First-principles data

Within r²SCAN, ReMgSr2S6 (Fm-3m) (I4/mmm symmetry prior to optimization) is found to have an energy of formation of -1.19 eV per atom.